Task: estimate the DD-r²SCANH result for the Bi_Sb defect in CsRbCd2Sb2 (P-3m1) (1 of 8 replaced).
Answer: calculated widest gap near the Fermi level 0.574 eV and calculated gap between filled and empty levels 0.574 eV

Q: What does DFT (r2SCAN) give for the Cd_In defect (site 4 of 4) in ScIn4AlN6 (P3m1) (1 of 16 replaced) (remark: doubtful: the moment doesn't fit the electron count, so bands are partly filled on this k-mesh)?
A: The calculated widest gap near the Fermi level is 0.672 eV and the calculated gap between filled and empty levels is 0.000 eV.

Task: estimate the LC-ωPBE result for the Cr_Re defect (next to 3 Re, 1 S, 3 Se and 2 Te) in Re2SSe2Te (P-1) (1 of 12 replaced) (remark: doubtful: the k-mesh, or the interpolation on it, may be too coarse).
Answer: calculated widest gap near the Fermi level 4.122 eV and calculated gap between filled and empty levels 4.122 eV

Q: What does DD-r²SCANH give for the I_i^{0} defect in TlMnAsI6 (P312) (27-atom supercell)?
A: The calculated widest gap near the Fermi level is 1.350 eV, the calculated gap between filled and empty levels is 1.063 eV, the net spin moment of the cell is 14 μB and the largest spin moment on one atom is 4.623 μB.

Task: estimate the MS1 result for the P_Te defect (next to 3 Be and 1 Zn) in Be3HgZn2Te6 (P3m1) (1 of 18 replaced).
Answer: calculated widest gap near the Fermi level 0.894 eV and calculated gap between filled and empty levels 0.000 eV

Task: estimate the hybrid DFT (HSE06) result for the Te_As defect in In2AlPAs2 (I-4m2) (x_Te = 10%).
Answer: calculated widest gap near the Fermi level 1.214 eV and calculated gap between filled and empty levels 0.000 eV

Q: What does mBEEF give for the As_P defect (site 2 of 2) in lithium titanium pyrophosphate (P21) (1 of 8 replaced)?
A: The calculated widest gap near the Fermi level is 1.659 eV and the calculated gap between filled and empty levels is 0.248 eV.

Q: What does hybrid DFT (HSE06) give for the Sn_Bi defect in Ba2ZnBi2 (C2/c) (1 of 12 replaced)?
A: The calculated widest gap near the Fermi level is 0.403 eV and the calculated gap between filled and empty levels is 0.000 eV.

Task: estimate the DFT (r2SCAN) result for BaInVF6 (P3m1).
Answer: calculated widest gap near the Fermi level 1.098 eV and calculated gap between filled and empty levels 1.098 eV

Task: estimate the hybrid DFT (HSE06) result for the Nb_V defect in RbVN2 (Fd-3m) (x_Nb = 25%).
Answer: calculated widest gap near the Fermi level 1.565 eV and calculated gap between filled and empty levels 1.565 eV

Task: estimate the HSE12 result for Tl5Cl3Br2 (C2/m).
Answer: calculated widest gap near the Fermi level 3.320 eV and calculated gap between filled and empty levels 3.320 eV

Q: What does DFT (r2SCAN) give for the O_i^{0} defect in Bi2InO4F (C2/m) (24-atom supercell)?
A: The calculated widest gap near the Fermi level is 2.658 eV and the calculated gap between filled and empty levels is 2.658 eV.